Calculated properties

Q: What does scalar-relativistic CCSD(T) give for a free pair of neutral sulfur and molybdenum atoms (lowest unrestricted SCF solution located) (remark: unlike r2SCAN's)?
A: The number of excess majority-spin electrons at a distance of 1.4 Å is 2, the number of excess majority-spin electrons at a distance of 1.5 Å is 2 and the number of excess majority-spin electrons at a distance of 1.6 Å is 2.

Task: estimate the scalar-relativistic r²SCAN result for an isolated pair of neutral S and Xe atoms (lowest electronic state found, spin-unrestricted).
Answer: number of excess majority-spin electrons at a distance of 2.2 Å 0.00, number of excess majority-spin electrons at a distance of 2.4 Å 0.00, number of excess majority-spin electrons at a distance of 2.6 Å 2, number of excess majority-spin electrons at a distance of 2.8 Å 2, number of excess majority-spin electrons at a distance of 3 Å 2 and number of excess majority-spin electrons at a distance of 3.25 Å 2

Task: estimate the scalar-relativistic r²SCAN result for a free pair of neutral chromium and bromine atoms (lowest unrestricted SCF solution located).
Answer: number of excess majority-spin electrons at a distance of 0.25 Å 1, number of excess majority-spin electrons at a distance of 0.3 Å 3, number of excess majority-spin electrons at a distance of 0.35 Å 1, number of excess majority-spin electrons at a distance of 0.4 Å 1, number of excess majority-spin electrons at a distance of 0.45 Å 1 and number of excess majority-spin electrons at a distance of 0.5 Å 1

Task: estimate the scalar-relativistic r²SCAN result for a free pair of neutral yttrium and thallium atoms (lowest unrestricted SCF solution located).
Answer: number of excess majority-spin electrons at a distance of 0.8 Å 0.00, number of excess majority-spin electrons at a distance of 0.9 Å 0.00, number of excess majority-spin electrons at a distance of 1 Å 0.00, number of excess majority-spin electrons at a distance of 1.1 Å 0.00, number of excess majority-spin electrons at a distance of 1.2 Å 2 and number of excess majority-spin electrons at a distance of 1.3 Å 2

Q: What does scalar-relativistic r²SCAN give for an isolated pair of neutral Sb and Te atoms (lowest electronic state found, spin-unrestricted)?
A: The number of excess majority-spin electrons at a distance of 2.4 Å is 1.

Task: estimate the scalar-relativistic r²SCAN result for a free pair of neutral titanium and tantalum atoms (lowest unrestricted SCF solution located).
Answer: number of excess majority-spin electrons at a distance of 0.3 Å 1, number of excess majority-spin electrons at a distance of 0.35 Å 1, number of excess majority-spin electrons at a distance of 0.4 Å 1, number of excess majority-spin electrons at a distance of 0.45 Å 1, number of excess majority-spin electrons at a distance of 0.5 Å 1 and number of excess majority-spin electrons at a distance of 0.6 Å 1

Q: What does scalar-relativistic CCSD(T) give for a free pair of neutral lutetium and thallium atoms (lowest unrestricted SCF solution located) (remark: unlike r2SCAN's)?
A: The number of excess majority-spin electrons at a distance of 0.9 Å is 0.00, the number of excess majority-spin electrons at a distance of 1.2 Å is 2, the number of excess majority-spin electrons at a distance of 1.3 Å is 2, the number of excess majority-spin electrons at a distance of 1.4 Å is 2 and the number of excess majority-spin electrons at a distance of 1.5 Å is 2.

Task: estimate the scalar-relativistic r²SCAN result for a free pair of neutral titanium and manganese atoms (lowest unrestricted SCF solution located).
Answer: number of excess majority-spin electrons at a distance of 1.1 Å 1, number of excess majority-spin electrons at a distance of 1.2 Å 1, number of excess majority-spin electrons at a distance of 1.3 Å 1, number of excess majority-spin electrons at a distance of 1.4 Å 1 and number of excess majority-spin electrons at a distance of 1.5 Å 1